crystal, symmetry, functional, energy of formation [eV per atom]
Al1 F36 Y11, P1, DFT-r2SCAN, -4.39
TmNbO4, C2/c, DFT-r2SCAN, -3.51